Simulation summary

MACE-MPA-0 (machine-learned potential) run on SrInAl2As (P3m1) finished: C11 = 42.66 GPa, C12 = 28.26 GPa, C13 = 27.82 GPa, C33 = 45.89 GPa, C44 = 0.40 GPa
MACE-MPA-0+D3(BJ) (machine-learned potential) run on rhombohedral InAlO3 (R3m, rhombohedral) (remark: doubtful: the cell is unstable against strain in DFT) finished: C11 = 143.1 GPa, C12 = 193.3 GPa, C13 = 58.45 GPa, C33 = 64.32 GPa, C44 = 18.88 GPa
PET-OMat-S (machine-learned potential) run on rhombohedral PbCdSSe (R3m, rhombohedral) finished: C11 = 45.32 GPa, C12 = 27.82 GPa, C13 = 24.29 GPa, C33 = 45.28 GPa, C44 = -7.48 GPa
PBE run on cubic ordered Sc0.75In0.25N (Pm-3m, cubic) (remark: doubtful) finished: C11 = 332.9 GPa, ν_VRH = 0.219, longitudinal sound speed in the polycrystalline material = 8.233 km s⁻¹
PET-OMat-S (machine-learned potential) run on trigonal YbGeP2 (P3m1, trigonal) (remark: doubtful: the cells may differ in a second way, such as a distortion that only some of them made, so their differences needn't come from the stated change) finished: C11 = 78.62 GPa, C12 = 85.07 GPa, C13 = 6.04 GPa, C33 = 125.1 GPa, C44 = 15.15 GPa
SevenNet-l3i5+D3(BJ) (machine-learned potential) run on tetragonal LuScO2I2 (P4mm, tetragonal) finished: C11 = 127.6 GPa, C12 = 31.49 GPa, C13 = 9.24 GPa, C33 = 35.91 GPa, C44 = -7.29 GPa
PBEsol run on K5AgTe3 (P-62m) finished: C11 = 22.99 GPa, C12 = 19.16 GPa, C13 = 0.10 GPa, C33 = 19.38 GPa, C44 = -3.89 GPa
PBEsol run on Au (Fm-3m) (remark: doubtful) finished: C11 = 193.9 GPa, ν_VRH = 0.433, longitudinal sound speed in the polycrystalline material = 3.290 km s⁻¹; vs experimental value: C11 = 186 GPa (fcc, single crystal, 298 K), Poisson's ratio = 0.42 (hard drawn), longitudinal speed of sound = 3200 m/s, or 3.2 km/s (typical value)